First-principles data

## SnCdTe$_{2}$(11$\bar{2}$0) (space group R$\bar{3}$m), film thickness 4.3 Å
LDA results
electron affinity χ: 4.3 eV

## AlB2-type scandium diboride
r2SCAN results
a-axis lattice constant: 3.146 Å
c-axis length: 3.535 Å
ρ: 3.649 g/cm3
mean nearest-neighbor separation: 2.056 Å
average distance d$_{avg}$ from Sc to the 12 nearest atoms: 2.534 Å
experiment: a = 3.146, c = 3.518 Å (hexagonal), density = 3.67 g/cm³ (hexagonal)

## KNaSbNbO6 (space group F-43m)
PBE results
static dielectric constant ε$_{0}$: 37

## Pt$_{3}$SSe$_{5}$, sheet
HSEsol results
theoretical largest E$_{g}$ near the Fermi energy: 2.161 eV
theoretical ε(lowest unoccupied) − ε(highest occupied): 2.161 eV